Within DFT (PBEsol), Ag substituting for In (9-fold site) in Sr2In3 in C2/m (1 in 18) is found to have a substitution energy E_sub of 0.30 eV.
Within r2SCAN meta-GGA, AuMn2C in P63/mmc, hexagonal is found to have a lattice parameter a of 2.927 Å and a length of lattice vector c of 13.12 Å.
Within DFT-LDA, v_I⁰ (site 1 of 2) in AuCsI4O12 in C2, monoclinic (36-atom host supercell) is found to have a total spin magnetic moment of the cell of 1 μ_B and a maximum local spin moment of 0.620 μ_B.
Br_S (next to 3 Mo) in Mo3NbS4Se4 in Pmm2, orthorhombic (site fraction 1/16) was studied in r²SCAN+D3(BJ), where its substitution energy E_sub equals 0.58 eV.
Within HSE06 hybrid DFT, the (11-20) surface of InYSe3 in R3c, rhombohedral (t_film = 3.5 Å) is found to have a computed energy band gap of 1.39 eV.
The (11-20) surface of ZnCdBeTe3 in P3m1, trigonal (t_film = 4.3 Å) was studied in DFT (PBEsol), where its specific surface energy equals 0.24 J m-2.
Within r2SCAN meta-GGA, v_O⁰ (site 6 of 8) in Zn3Mg5O8 in Pm, monoclinic (vs. pure elements, 32 atoms/cell) is found to have an energy of formation of 5.84 eV.
Within DFT (PBEsol), a (110) film of W2PtPd3 (about 9 Å thick (on the ordered crystal's own axes), with Ni for the outermost Pd) is found to have a mean density of states in a window of roughly ±0.2 eV centred on E_F of 0.699 states/eV per atom.